SrHfTeO$_{6}$ [P312] by r²SCAN → net magnetization 0.00 μ_B/atom
ThRhSb [P6$_{3}$mc] by r²SCAN → net magnetization 0.00 μ_B/atom
LiHgInPb [Pmm2] by r²SCAN → net magnetization 0.00 μ_B/atom
MnCrO$_{3}$ [Cc] by r2SCAN+rVV10 (remark: the magnetic order is undecided) → net magnetization 0.00 μ_B/atom
Na3CuC4 [I-4m2] by r²SCAN → net magnetization 0.00 μ_B/atom
TiVO$_{4}$ [I4$_{1}$md] by GGA-PBE → net magnetization 0.17 μ_B/atom
ZnNi$_{2}$O$_{4}$ [I4$_{1}$/a] by r2SCAN+U → net magnetization 0.29 μ_B/atom
Ti$_{2}$N$_{2}$BrF [P-1] by r2SCAN+rVV10 → net magnetization 0.00 μ_B/atom
potassium dichloroiodate(I) [P4/mmm] by r²SCAN → net magnetization 0.00 μ_B/atom
NaCa$_{2}$Ta$_{3}$O$_{10}$ [I-4m2] by r2SCANh → net magnetization 0.00 μ_B/atom
Rb2NaTlF6 [Fm-3m] by r2SCAN+rVV10 → net magnetization 0.00 μ_B/atom
Tl3AlF6 [I4/m] by GGA-PBE → net magnetization 0.00 μ_B/atom